According to DD-r2SCAN, In_Hf in ferroelectric orthorhombic hafnium oxide (net spin 2 μB at charge +1 and 1 μB at charge 0) (remark: the same atoms are lower as another defect) has a ΔQ in the one-dimensional configuration coordinate diagram (+1/0) of 3.35 amu^½ Å and a maximum displacement of any atom between the q = +1 and q = 0 geometries of 0.16 Å.

At the HSE06 hybrid DFT level, substitutional carbon (C_O) with additional hydrogen near the a-Al2O3/a-InGaZn4O7 heterointerface (0.3 Å into the amorphous Al2O3 from interface 1) (remark: one site in one model; includes a wider rearrangement of the stack; its depth differs with its charge; the passivant doesn't stay bonded at the defect; a nearby site is lower; a lower state of another sort isn't counted; an unsure charge correction; not checked against measurements) shows an E_bind (> 0 if bound) relative to interstitial H 6.9 Å into amorphous InGaZn4O7, EF at VBM (a-InGaZn4O7) of -0.55 eV and a binding energy (positive if bound) relative to interstitial H 6.9 Å into the amorphous InGaZn4O7, Fermi level at mid-gap of amorphous InGaZn4O7 of -0.55 eV.

At the harmonic transition-state theory on rev-vdW-DF2 level, the reaction Ti(N(CH3)2)3(Cp)* → Ti(cyclo[CCHCHCHCH])(N(CH3)2)3* + H* on Si-terminated C54-TiSi2(111) precovered with 8.8 Cl per nm² (1.82 nm² cell) (remark: this method missed its lab check on clean surfaces' barriers; the surface itself rearranges; counts from the reactant's rearranged layer; the top may be too high, as its layer is in a higher form than the reactant's; may include a further rebuilding of the surface; may be too fast, as any rise to the separated fragments isn't counted) shows a log10 of the probability of reaction per impinging gas molecule at 300 °C, provided the layer does not block it of -22.6.

According to harmonic transition-state theory on optB88-vdW//rev-vdW-DF2, the reaction Ti(CH3)Cl3* + Si* → Ti(CH3)Cl2* + SiCl* on Si/Ti-terminated Ti5Si3(0001) (remark: the same calculation in rev-vdW-DF2 missed its lab check on barriers; the program warned about an electronic state; the barrier may be too low, as DFT didn't follow the whole path) has a 200 °C forward rate constant per site at unit coverages, log10(k/s⁻¹) of 4.4, a 300 °C forward rate constant per site at unit coverages, log10(k/s⁻¹) of 5.9, a 400 °C forward rate constant per site at unit coverages, log10(k/s⁻¹) of 6.9 and a log10 of the reverse reaction rate per site in s⁻¹ at unit coverages and 300 °C of 1.4.

At the HSE06 on r2SCAN geometries level, Zn2SnO4 (P4122) with 6.25% of the Zn sites occupied by In (1.5×10²¹ cm⁻³) (periodic array of neutral dopants, site beside 6 O, at the undoped r2SCAN lattice, site symmetry 2, no spin-orbit coupling) (remark: not checked against measurements; another form is close in energy, and other methods may prefer it) shows an energy of the lowest VBM-derived level in the doped crystal relative to the undoped VBM of -0.224 eV, a spectral weight carried by the lowest component of the split valence band maximum of 15 %, a valence band edge shift due to doping (second split component from the bottom) of -0.050 eV, a SW of the 2nd-lowest VBM sublevel of 51 %, a doping-induced shift of the third-lowest level into which the valence band edge splits of 0.007 eV and a spectral weight of the third-lowest split valence-band-edge level of 27 %.

According to rev-vdW-DF2, the dissociation of adsorbed SiH4 into adsorbed SiH3 and H on the I-covered, Si-terminated Mo3Si(110) surface (6.7 I nm⁻²) (1.35 nm² cell) (remark: the layer rearranges into a higher form than its reference, and a lower one may exist) has a r(Si···H) of the scissile bond in the transition structure of 2.60 Å, a rigid-slab imaginary frequency at the first-order saddle point, given as a positive number of 264 cm-1, a total net Bader charge of the adsorbed species in the TS geometry of -0.62 e and a zero-point vibrational energy correction to the forward reaction barrier of -0.08 eV.

At the r2SCAN on r2SCAN+rVV10 geometries level, a Ta atom (in C8H24N4Ta; bonded to 4 N, and to Ge of the surface) of the adsorbed product of the step Ge-H* + Ta(NMe2)5 → Ge-Ta(NMe2)4* + HNMe2 on Ge(100)-(2×1):H with H–Ge–Ge–H dimers (coverage 0.78 per nm²) (remark: the product may have lower forms; less sure, as electrons probably drifted into a level that the hole pulls down) shows a Bader charge of Ta with the core hole (hole charge included) of 2.06 e and an adsorbate's uptake of Bader electrons in response to core ionisation (overstates the charge transfer) of 0.35.

According to r2SCAN+rVV10, the reaction Al(OiPr)2* + F* + iPrOH(g) → Al(OiPr)3* + HF(g) at a top Al atom (originally bonded to 3 O and 3 F) on fluorinated α-phase Al2O3(0001) with 15.3 F per square nanometre (1.37 nm² cell) (remark: not checked against measurements; a state may be metastable) has a reaction energy ΔE for taking up the ligand of 1.55 eV.

According to r2SCAN+rVV10, the etch step (*Si)2(*SiCl)SnCl + Cl(g) → Sn-Cl-Si, with the radical bridging the two atoms whose bond has parted (Cl• breaking the Sn-Si back bond, from the Sn side; Sn in place of the reacting Si atom) on Si(100)-(2×1), with one Cl on each dimer atom (1.18 nm² cell) (remark: its electronic state is in doubt; other bonds change too; the saddle may be that of another motion; without the halogen atom's spin-orbit coupling) has a difference in zero-point vibrational energy between the transition state and the separated reactants of 0.01 eV.

At the r2SCAN+rVV10 level, SiMe2(NMe2)2 adsorbed on bare β-Si3N4(0001) (coverage 0.67 per nm², reacted: split into SiC6H17N2 (on N and Si) and H (on N), 1 C-H bond opened) (remark: not checked against measurements; the surface is metastable, as it has a lower form; other products may be lower) shows an E_ads for reactive adsorption from the gas phase (negative if exothermic) of -5.44 eV.

According to PBEsol ΔSCF on HSE06 geometries, a Si atom (bonded to 3 Si at 2.33 to 2.36 Å; 2.2 Å from the defect's centre; 2.9 Å into the Si from the interface) at a Si vacancy (charge -1; spin moment 1 μB; 2.9 Å into the Si from the interface) in a stack of SiO2/Si(110) stack (remark: atoms' shifts narrowly missed their lab check; one small model of the interface; the mean of any spin-split line; the frozen core made Si's shifts 12% too large in test molecules) has a Si 2p binding energy shift with respect to the same atom without the defect of -0.88 eV.

At the transition-state theory on RPBE//r2SCAN+rVV10 level, the reaction O-Ta(NMe2)4* → O-TaH(NMe2)3* + MeN=CH2 (β-hydride elimination; following O-H* + Ta(NMe2)5 → O-Ta(NMe2)4* + HNMe2; the grafted Ta is bonded to one O of the surface) on α-cristobalite SiO2(101) surface with 4.9 single silanol groups/nm² (1.63 nm² cell) (remark: not checked against measurements; a lower path may exist; the saddle may be that of another motion) shows a decimal log of the per-second rate constant for surmounting the reaction barrier at 100 °C of -9.7, a decimal log of the per-second rate constant for surmounting the reaction barrier at 200 °C of -4.8, a decimal log of the per-second rate constant for surmounting the reaction barrier at 300 °C of -1.7 and a decimal log of the per-second rate constant for surmounting the reaction barrier at 400 °C of 0.6.

At the RPBE ΔSCF on r2SCAN+rVV10 geometries level, an N atom (bonded to 2 C and Ta, and to Ta of the surface; N-C 1.47 Å, N-Ta 2.27 Å, N-surface Ta 2.33 Å) of intact adsorbed Ta(NMe2)5 on clean, distorted cubic TaN(100) surface (coverage 0.65 per nm²) (remark: its lab check passed, but had no case like this; the thin slab distorts; the surface is metastable, as it has a lower form; partly dissociated, with a bond stretched by over 18%; the slab is probably too thin, so it may be 0.4 eV off) shows a N 1s BE (vs. EF, one-point calibration to experiment) of 399.22 eV and a binding energy offset of the nitrogen 1s photoemission peak from the substrate's own peak of 0.77 eV.

At the RPBE at r2SCAN's lattice level, the H_i–Mg_Al complex in rhombohedral lanthanum aluminate [R-3c] (charge 0, C1 symmetry, local vibrational mode: the 2nd highest of 4, a bend or wag of H across its bond to O) (remark: may depend on the cell's size and k-points) shows a harmonic vibrational frequency of 1254 cm-1.

At the DD-PBE0 on HSE06 geometries level, Tc_In in cubic indium oxide (charge +3, spin 1/2, on the In site with 6 O at a mean 2.19 Å, about C2 symmetry, nucleus: In with 6 O at 2.10 to 2.34 Å, 3.4 Å from the atom with the most spin, mean of 2 alike) shows an indium-115 quadrupole coupling constant eQV_zz/h of 146 MHz and a N↑ − N↓ in the atom's Voronoi cell of 0.008 electrons.

At the HSE06 ΔSCF on r2SCAN geometries level, the O_C–Al_Si complex in 4H-silicon carbide (4H polytype, charge +1, on the Si site with 4 C at 1.88 to 1.89 Å and the C site with 4 Si at 1.88 to 1.90 Å, atom: O with 3 Si at 1.95 to 1.97 Å and 1 Al at 2.07 Å, part of the defect) (remark: such values missed their lab check) shows an O 1s XPS chemical shift vs. O on the C site (q = +2) of -0.39 eV.

At the r2SCAN meta-GGA level, a freestanding 1.34 nm (001) film of Cu3Al [Pmmn] (with the a axis shorter than b, 12 atomic layers, both faces Al/Cu-terminated and cut 0.77 Å above the next Cu layer) shows an electronic density of states at the Fermi energy, N(EF) of 0.265 states/(eV atom).

At the r2SCAN+rVV10//rev-vdW-DF2 level, Al(C2H5)Cl adsorbed on the Al/Ru termination of RuAl(110) (remark: the same calculation in rev-vdW-DF2 missed its lab check; the slab's lower magnetic state isn't used) shows a formation energy taking Al(s), CH4(g), HCl(g) and H2(g) as the reference states of -1.68 eV.

According to harmonic transition-state theory on rev-vdW-DF2, the reaction Si3H8* → SiH3SiH2* + SiH3* on Si-terminated tetragonal WSi2(112) precovered with 9.6 CO per nm² (1.24 nm² cell) (remark: this method missed its lab check on clean surfaces' barriers; the layer has a lower arrangement that the search missed; the surface itself rearranges; counts from the reactant's rearranged layer; the search may have missed a lower arrangement of the layer; may include a further rebuilding of the surface; the layer is metastable; a lower path may have been missed; no saddle, and the path may rise further) has a log10 of the probability of reaction per impinging gas molecule at 300 °C, provided the layer does not block it of -24.0.

At the transition-state theory on r2SCAN+rVV10 level, one HF molecule in non-crystalline GeS2 (at one cell's bottleneck, centred 2.37 Å from the nearest atom of the undisturbed glass, closest contact H to S 2.02 Å) (remark: not checked against measurements; a learned potential made the glass; may hold only below about 10^4 Pa; uncertain by an order of magnitude or more; a real film may be far more permeable) shows a log10 of that cell's dilute-gas permeability in mol/(m s Pa) at 25 °C of -13.5.

According to r2SCAN with semicore states, an O atom (bonded to 1 In, 1 Ga and 1 Zn at 1.81 to 2.07 Å) in amorphous In-Ga-Zn oxide (In:Ga:Zn = 2:3:1) (defect-free, quenched sample 8) (remark: such values missed their lab check; a learned potential made the glass) has a ¹⁷O quadrupolar coupling constant C_Q of 4.33 MHz.

At the HSE06 hybrid DFT level, a C atom (bonded to 1 H at 1.07 Å and 3 Si at 1.82 to 1.85 Å; bonded to the added H; 1.5 Å into the 4H-SiC from the interface at the Si face (0001) of 4H-SiC) at a regular C-C bond with added 2 H (charge 0; 0.6 Å into the 4H-SiC from the interface at the Si face (0001) of 4H-SiC) in a stack of SiO2 on the {0001} faces of 4H-SiC (structural model 4) (remark: one small model of the interface; the named bond stays whole, and another breaks) shows a ground-state IAO charge of C of -1.06 e.

At the r2SCAN meta-GGA level, F at the Σ17 (530)[001] symmetric tilt grain boundary in bcc W (substituting for W 0.6 Å from the boundary plane, one solute atom per 0.88 nm²) (remark: this method missed its lab check) shows a segregation energy relative to a substitutional site in bulk W (negative = favorable segregation) of -3.10 eV.

At the detailed balance with unit sticking on optB88-vdW//rev-vdW-DF2 level, AlH2(Me-amd) adsorbed on Al/Cu-terminated η2-CuAl(001) (axes b < c < a) (Me-amd: N,N'-dimethylacetamidinate) (remark: the same calculation in rev-vdW-DF2 missed its lab check on binding energies) shows a base-10 logarithm of the desorption rate constant in s⁻¹ at 200 °C of -5.0, a base-10 logarithm of the desorption rate constant in s⁻¹ at 300 °C of -0.4 and a base-10 logarithm of the desorption rate constant in s⁻¹ at 400 °C of 2.7.